DFT results

Calculations on GaRhLa₂ (P4/mmm, no. 123) with GGA-PBEsol yield an elastic constant C44 of -1.07 GPa, a Drude plasma energy (mean over directions) of 4.660 eV, a Drude plasma energy (in the basal plane) of 4.487 eV, a Drude plasma energy (along c) of 4.986 eV, a resistivity times mean free path, ρλ (mean over directions) of 11.62 10⁻¹⁶ Ω m² and a resistivity times mean free path, ρλ (in the basal plane) of 12.24 10⁻¹⁶ Ω m².

Calculations on Ca₄SbTe₂Cl (I4/mmm, no. 139) with PET-MAD-S 1.6 (machine-learned potential) yield an elastic constant C44 of 20.20 GPa, a Poisson's ratio (Hill average) of 0.211, a longitudinal speed of sound in a polycrystal of 4.226 km/s, a transverse speed of sound in a polycrystal of 2.558 km/s and an elastic Debye temperature of 266.9 K.